Simulation summary

crystal & case & theory & remark & result \\
\hline
TiN(100) (clean surface) & reaction [C2H5O]* + Mo(CO)6 → [C2H5O]Mo(CO)5* + CO at a full inhibitor layer of ethanol (bound by EtOH → C2H5O* + ½ H2; 6.7 per nm²), 1.78 nm² supercell & rev-vdW-DF2//r2SCAN+rVV10 & not checked against measurements; from a constrained structure, not a true saddle & transition-state energy (relative to the separated reactants) 4.22 eV \\
amorphous HfO2 with 6.7 OH per nm², carrying the product of O-H* + Ru(PhEt)(Et-chd) → O-Ru(PhEt)(Et-chd·H)* & reaction Ru(PhEt)(Et-chd·H)* + H2 → RuH(PhEt)* + Et-chd·H2, 1.19 nm² cell, gas at 10 Pa & transition-state theory on HSE06-D3(BJ)//r2SCAN+rVV10 & not checked against measurements; a lower path may exist; one patch of a glass that a learned potential made; the precursor's own reaction is doubtful; the saddle may be that of another motion & Arrhenius activation energy of the reaction from the adsorbed state (250 °C) 1.03 eV; log10 of the rate constant of the reaction from the adsorbed state in s⁻¹ (250 °C) 2.0; log10 of the reverse rate constant in s⁻¹ (250 °C) 10.6; log10 of the reaction probability per collision (250 °C) -10.5 \\
amorphous SiO2 with 4.1 OH per nm² & MoCl5 adsorbed on a full inhibitor layer of benzoic acid (bound by PhCOOH + OH* → C7H5O2* + H2O; 3.4 per nm²), less one molecule per cell,, 1.45 nm² cell & transition-state theory on r2SCAN+rVV10 & not checked against measurements; one patch of a glass that a learned potential made; the slab has a lower form; with estimated vibrations & Arrhenius activation energy of molecular desorption (400 °C) 1.29 eV; log10 of the prefactor of molecular desorption in s⁻¹ (400 °C) 18.4; log10 of the rate constant of molecular desorption in s⁻¹ (250 °C) 6.0; log10 of the rate constant of molecular desorption in s⁻¹ (400 °C) 8.8; log10 of the rate constant of molecular desorption in s⁻¹ (550 °C) 10.5 \\
amorphous MoO3 with 4.1 OH per nm² (a model of molybdenum's native oxide), carrying the product of O-H* + Mo(NMe2)4 → O-Mo(NMe2)3* + HNMe2 & reaction Mo(NMe2)3* + H2 → MoH(NMe2)2* + HNMe2, at a gas pressure of 10 Pa, in a 1.46 nm² simulation cell & transition-state theory on optB88-vdW//r2SCAN+rVV10 & not checked against measurements; a structure isn't fully relaxed; its electronic state is in doubt; one patch of a glass that a learned potential made; the precursor's own reaction is doubtful & Arrhenius activation energy of desorption of the gaseous product (250 °C) 0.65 eV; log10 of the rate constant of desorption of the gaseous product in s⁻¹ (250 °C) 10.9 \\
bare W(110) slab & MoCl5 adsorbed on a full inhibitor layer of phenylphosphonic acid (bound by PhPO3H2 → PC6H6O3* + ½ H2; 2.0 per nm²), less one molecule per cell,, at a gas pressure of 10 Pa, in a 1.48 nm² simulation cell & transition-state theory on optB88-vdW//r2SCAN+rVV10 & not checked against measurements; with estimated vibrations & log10 of the equilibrium fractional coverage by the intact molecule, ignoring reactions (400 °C) 0.0 \\
bare Cu(111) & reaction [C4H3S]* + Ru(tmm)(CO)3 → [C4H3S]Ru(tmm)(CO)2* + CO (Ru(tmm)(CO)3 = tricarbonyl(trimethylenemethane)ruthenium) at a full inhibitor layer of thiophene (bound by thiophene → C4H3S* + ½ H2; 4.7 per nm²), less one molecule per cell,, 1.48 nm² cell, gas at 10 Pa & transition-state theory on rev-vdW-DF2//r2SCAN+rVV10 & not checked against measurements; the separated products may be too high; with estimated vibrations & Arrhenius activation energy of desorption of the gaseous product (250 °C) 0.37 eV; log10 of the rate constant of desorption of the gaseous product in s⁻¹ (250 °C) 10.9 \\
bare Ru(0001) & reaction [C5H14NSi]* + Ta(NtBu)(NMe2)3 → NMe2* + [C5H14NSi]Ta(NtBu)(NMe2)2* (Ta(NtBu)(NMe2)3 = (tert-butylimido)tris(dimethylamido)tantalum) at a full inhibitor layer of (dimethylamino)trimethylsilane (bound by SiMe3(NMe2) → SiC5H14N* + ½ H2; 1.9 per nm²), 1.57 nm² cell, gas at 10 Pa & transition-state theory on rev-vdW-DF2//r2SCAN+rVV10 & not checked against measurements; from a constrained structure, not a true saddle; with estimated vibrations & log10 of the rate constant of the reaction from the adsorbed state in s⁻¹ (250 °C) -21.4 \\
NiAl(110) (clean surface) & reaction MoO2Cl2 → MoOCl2* + O* at a full inhibitor layer of butanethiol (bound by BuSH → C4H9S* + ½ H2; 6.5 per nm²), at a gas pressure of 10 Pa, in a 0.92 nm² simulation cell & transition-state theory on optB88-vdW//r2SCAN+rVV10 & not checked against measurements; from a constrained structure, not a true saddle; includes a rearrangement of the surface; the inhibitors move aside, over an unknown barrier; the product can fall back, so it assumes a further step that takes 1 s; the top may be a constrained point on the way into the layer; with estimated vibrations & log10 of the net rate per site in s⁻¹, ignoring competing reactions (250 °C) -13.2; log10 of the net rate per site in s⁻¹, ignoring competing reactions (400 °C) -11.8; log10 of the net rate per site in s⁻¹, ignoring competing reactions (550 °C) -12.1 \\
Si(100)-2×1 fully covered by H–Si–Si–NH2 dimers with the same orientation along the row & reaction Si-H* + Ru(EtCp)2 → Si-Ru(EtCp)* + EtCpH (Ru(EtCp)2 = bis(ethylcyclopentadienyl)ruthenium) at a full inhibitor layer of butanethiol (bound by BuSH + NH2* → C4H9S* + NH3; 3.4 per nm²), less one molecule per cell,, at a gas pressure of 10 Pa, in a 1.18 nm² simulation cell & transition-state theory on r2SCAN+rVV10 & not checked against measurements; a spectator ligand has slipped on or left its metal; an unconfirmed saddle; with estimated vibrations & log10 of the reverse rate constant in s⁻¹ (250 °C) 2.7; log10 of the reaction probability per collision (250 °C) -21.1 \\
a-Al2O3 with an OH site density of 7.2 sites/nm² & reaction O-[C3H9Si]* + InCp → O-In* + [C3H9Si]C5H5 (InCp = (cyclopentadienyl)indium) at a full inhibitor layer of (dimethylamino)trimethylsilane (bound by SiMe3(NMe2) + H* → SiC3H9* + C2H7N; 2.7 per nm²), 1.11 nm² supercell & r2SCAN+rVV10 & not checked against measurements; an unconfirmed saddle; one patch of a glass that a learned potential made; the slab has a lower form & transition-state energy (relative to the separated reactants) 1.84 eV; activation barrier (from the adsorbed state) 2.43 eV \\